Calculated properties

We ran DFT-r2SCAN on orthorhombic Sr3SnO4 in #29 and found that its calculated band gap E_g is 2.98 eV. We ran r2SCAN+U on tetragonal NaMn6O8(PO4) in #142 and found that its largest local moment is 3.44 μ_B, its spontaneous magnetization is 1.33 T and its energetic preference for ferromagnetism over the lowest-lying alternative ordering is 25 meV per magnetic atom. We ran DFT-r2SCAN on orthorhombic CrNiSi2 in #62 and found that its formation energy per atom is -0.28 eV/atom. When tetragonal Mg2CrAu in #123 is calculated with DFT-r2SCAN, the cell volume per atom is 17.8 Å³/atom. When tetragonal Mn7O8(PO4) in #142 is calculated with r2SCAN+U, the formation energy per atom is -2.17 eV/atom. We ran DFT-r2SCAN on ScTi2Nb5S12 in P321 and found that its magnetization M is 0.00 μB/atom. When triclinic CuAuO(SeO3) in #2 is calculated with r2SCAN+rVV10, the formation energy per atom is -0.57 eV/atom. We ran DFT-r2SCAN on rhombohedral TiNiGe in #160 and found that its ω_p,min over all directions is 0.21 eV, its ħω_p (largest principal component) is 0.88 eV, its root mean square Fermi velocity is 1.83 10⁵ m/s, its product of bulk resistivity and electron mean free path is 211.1 10⁻¹⁶ Ω m², its product of bulk resistivity and mean free path along the most favourable axis is 153.2 10⁻¹⁶ Ω m² and its highest ρλ among the transport axes is 865.9 10⁻¹⁶ Ω m².